wurtzite AlN, chromium replacing aluminum, charge +1, spin 1, about C3v symmetry, nucleus: Al with 4 N at 1.88 to 1.93 Å, 3.11 Å from the atom with the most spin, mean of 3 alike; DD-PBE0 on HSE06 geometries (remark: the isotropic part lacks core polarization); isotropic ²⁷Al hyperfine coupling a 5.54 MHz; axial ²⁷Al hyperfine coupling b (A∥ = a + 2b) 0.91 MHz
sapphire (Al2O3), cobalt at an interstitial site, charge 0, spin 1/2, about C1 symmetry, nucleus: Al with 5 O at 1.81 to 2.22 Å and 1 Co at 2.07 Å, 2.07 Å from the atom with the most spin; PBEsol on HSE06 geometries (remark: this charge is never the stable one; the isotropic part lacks core polarization); isotropic ²⁷Al hyperfine coupling a -169 MHz; axial ²⁷Al hyperfine coupling b (A∥ = a + 2b) -2.58 MHz